Fe₂YSi₂ in I4/mmm, no. 139 / r2SCAN / bulk modulus: 129 GPa